rhombohedral In₂GaAlAs₄ (space group #160) was studied in DFT (r2SCAN), where its unit-cell edge length a equals 4.164 angstrom and its c lattice constant equals 40.89 angstrom.
Ga substituting for Fe in SrFeO2 (space group P4/mmm) (1 in 8) was studied in DFT (PBEsol), where its unit-cell edge length a equals 3.873 angstrom, its c lattice constant equals 3.469 angstrom, its mean dopant-site bond length (CN = 4) equals 1.965 angstrom and its relative change in mean atomic volume equals 1.023 %.
Within DFT (LDA), Li_Mg in rhombohedral MgSc₄CdAl₂ (space group #166) (substitution level 1/4) is found to have a unit-cell edge length a of 4.782 angstrom, a c lattice constant of 23.48 angstrom, a mean dopant-site bond length (CN = 8) of 2.887 angstrom and a relative change in mean atomic volume of -0.497 %.
Within DFT (r2SCAN), Sb substituting for Si (site 2 of 2) in R8 Si (space group R-3) (1 in 32) is found to have a unit-cell edge length a of 9.508 angstrom, a c lattice constant of 5.678 angstrom, a mean dopant-site bond length (CN = 4) of 2.627 angstrom and a relative change in mean atomic volume of 2.033 %.
hcp aluminium (space group #194) was studied in DFT (PBE), where its unit-cell edge length a equals 2.857 angstrom, its c lattice constant equals 4.703 angstrom, its density equals 2.695 g/cc, its nearest-neighbor distance averaged over all atoms equals 2.857 angstrom and its shortest nearest-neighbor distance equals 2.857 angstrom. Measurements on Al (fcc, Fm-3m) find a density of 2.7 g/cm³.
Fe_Ni in cubic NiRuCuAl (space group #216) (substitution level 1/8) was studied in DFT (PBE), where its unit-cell edge length a equals 5.885 angstrom, its mean dopant-site bond length (CN = 8) equals 2.551 angstrom and its relative change in mean atomic volume equals 0.169 %.
Within DFT (r2SCAN), Zr_Hf in rhombohedral HfTi₄N₅ (space group #166) (substitution level 1/4) is found to have a unit-cell edge length a of 3.044 angstrom, a c lattice constant of 37.17 angstrom, a mean dopant-site bond length (CN = 6) of 2.238 angstrom and a relative change in mean atomic volume of 0.162 %.
Within DFT (PBE), a two-dimensional crystal of GST-124 is found to have a unit-cell edge length a of 4.267 angstrom and a height difference Δz between the highest and lowest atoms of 11.15 angstrom.